Calculated properties

Compound; Symmetry; Functional; Relative energy (rutile phase = 0) [meV per atom]
β-cristobalite SiO2; I-42d; PET-MAD-S 1.6 (machine-learned potential); -139.3